DFT results

a-WO3 surface (4.1 OH nm⁻²) representing the native oxide of tungsten, reaction HfCp2Me2 → Hf(C5H5)2Me* + Me* (HfCp2Me2 = bis(cyclopentadienyl)dimethylhafnium), 1.46 nm² surface unit cell by HSE06-D3(BJ)//r2SCAN+rVV10 (remark: r2SCAN+rVV10 missed its lab check on barriers; one patch of a glass that a learned potential made) → reaction barrier from the adsorbed state 0.40 eV, transition-state energy relative to the separated reactants -0.47 eV